DFT results

Formula, Case, Theory, Calculated band-gap energy [eV]
mercury selenide, "(110) slab, thickness: approx. 9 Å", hybrid DFT (HSE06), 1.29